DFT results

Task: estimate the HSEsol result for rhombohedral GeSb₃ (space group R3̄m).
Answer: V/N 28 Å3/atom

Q: What does GGA-PBEsol give for hexagonal BiBeNa (space group P6₃/mmc)?
A: The softest optical mode frequency at q = 0 (negative if unstable) is 37.19 1/cm.

Task: estimate the HSE result for monoclinic CuCsTe (space group P2₁/m).
Answer: V/N 44 Å3/atom

Q: What does GGA-PBEsol give for tetragonal AlGa₂AuAs₄ (space group I4̄2m)?
A: The softest optical mode frequency at q = 0 (negative if unstable) is 50.54 1/cm.

Q: What does WC give for L12 CuAu₃ (uniaxial [111] strain of -4.5%, laterally clamped) (remark: doubtful)?
A: The electronic DOS in a window of about ±0.2 eV centered on the Fermi energy is 0.278 states/eV per atom and the avg. Fermi velocity vF is 8.947 10⁵ m/s.

Q: What does TPSS give for tetragonal Mg₄GeSe₅ (space group I4/m)?
A: The V/N is 21 Å3/atom.

Task: estimate the vdW-DF-cx result for cubic Ba₂AlTaO₆ (barium aluminum tantalate) (space group Fm3̄m).
Answer: electron band mass 0.84 mₑ

Task: estimate the PET-OMat-S (machine-learned potential) result for orthorhombic AlGa₃PSb₃ (space group Amm2).
Answer: isotropic shear modulus μ (Hill approximation) 29.49 GPa, Young's modulus E in the Hill approximation 73.71 GPa, Poisson's ratio (Voigt–Reuss–Hill average) 0.250, HV (empirical estimate) 4.453 GPa, vL (polycrystal) 4.327 km s⁻¹ and polycrystalline transverse sound velocity 2.499 km s⁻¹

Task: estimate the HSE result for Pb2SnS2Te (space group P-3m1) (+2.4% uniaxial strain along [0001]).
Answer: unit cell dimension a 4.276 Å, c-axis lattice parameter 10.81 Å, calculated density 7.030 g/cm^3, mean nearest-neighbour distance 3.016 Å, shortest Te–X distance (X in the first shell) 3.220 Å and longest Te–X distance (X = first-shell neighbor) 3.220 Å

Q: What does GGA-PBEsol give for tetragonal Al₃LiAs₂Se₂ (space group P4̄m2)?
A: The elastic tensor component C13 is 36.60 GPa, the elastic tensor component C33 is 68.42 GPa, the elastic tensor component C44 is 25.32 GPa, the Poisson's ratio (Voigt–Reuss–Hill average) is 0.292, the vL (polycrystal) is 4.859 km s⁻¹ and the polycrystalline transverse sound velocity is 2.632 km s⁻¹.

Task: estimate the r²SCAN result for monoclinic ZnCdMg₂O₄ (space group Cm) (biaxially strained by +1% in the (001) plane).
Answer: unit cell dimension a 12.17 Å, lattice constant b 3.375 Å, c-axis lattice parameter 5.748 Å, calculated density 4.650 g/cm^3, mean nearest-neighbour distance 1.998 Å and shortest Cd–X distance (X in the first shell) 2.146 Å

Task: estimate the MACE-MPA-0 (machine-learned potential) result for La2CuGaSb (space group P4/mmm) (remark: without LO-TO splitting).
Answer: maximum zone-center phonon frequency (no LO-TO splitting) 336 1/cm

Task: estimate the GGA-PBEsol result for cubic PdNb₃ (space group Pm3̄n).
Answer: electronic DOS in a window of about ±0.2 eV centered on the Fermi energy 1.173 states/eV per atom, isotropic shear modulus μ (Hill approximation) 75.98 GPa, Young's modulus E in the Hill approximation 202.5 GPa, elastic tensor component C11 366.5 GPa, elastic tensor component C12 119.6 GPa and elastic tensor component C44 54.31 GPa

Task: estimate the HSE result for rhombohedral AgFeBa₂ (space group R3m).
Answer: highest spin magnetic moment among all atomic sites 3.375 μB

Q: What does r²SCAN give for V5Pd (space group Cmmm) (remark: without LO-TO splitting)?
A: The maximum zone-center phonon frequency (no LO-TO splitting) is 292 1/cm.

Q: What does HSE give for Mg2AuIn (space group Cmmm)?
A: The computed bandgap is 0.0 eV.

Task: estimate the r2SCAN+rVV10 result for trigonal Ir₂MoSi₂ (space group P3̄m1).
Answer: formation energy -0.3 eV per atom

Task: estimate the rVV10 result for trigonal SiSe₂ (silicon diselenide) (space group P3̄m1).
Answer: computed bandgap 0.3 eV
In experiments on SiSe2 (phase not stated), the band gap is 2.4 eV.

Task: estimate the PET-MAD-S 1.6 (machine-learned potential) result for Hf2CAs (space group R3m).
Answer: V/N 16 Å3/atom

Q: What does GGA-PBEsol give for orthorhombic VReB₂ (space group Amm2)?
A: The electronic DOS in a window of about ±0.2 eV centered on the Fermi energy is 0.498 states/eV per atom, the avg. Fermi velocity vF is 4.781 10⁵ m/s, the isotropic shear modulus μ (Hill approximation) is 215.3 GPa, the Young's modulus E in the Hill approximation is 533.6 GPa, the Poisson's ratio (Voigt–Reuss–Hill average) is 0.239 and the vL (polycrystal) is 7.375 km s⁻¹.

Task: estimate the AM05 result for orthorhombic CuIrLaCa (space group Amm2).
Answer: formation energy -0.3 eV per atom

Q: What does HSE give for tetragonal AgPtSrGe₂ (space group I4̄m2)?
A: The elastic tensor component C33 is 128.6 GPa, the elastic tensor component C44 is 41.94 GPa, the Poisson's ratio (Voigt–Reuss–Hill average) is 0.311, the vL (polycrystal) is 3.911 km s⁻¹, the polycrystalline transverse sound velocity is 2.048 km s⁻¹ and the ΘD (elastic) is 248.8 K.

Q: What does r²SCAN give for RhPt2 (space group P-3m1)?
A: The electronic DOS in a window of about ±0.2 eV centered on the Fermi energy is 1.758 states/eV per atom, the avg. Fermi velocity vF is 3.688 10⁵ m/s, the isotropic shear modulus μ (Hill approximation) is 89.64 GPa, the Young's modulus E in the Hill approximation is 242.6 GPa, the elastic tensor component C11 is 397.9 GPa and the elastic tensor component C12 is 224.3 GPa.

Task: estimate the HSE result for Sr2CdPAs (space group P21/m) (remark: doubtful: a reported test of magnetic order or of stability may not show what is said of it).
Answer: maximum zone-centre vibrational frequency of the computational cell 290.3 1/cm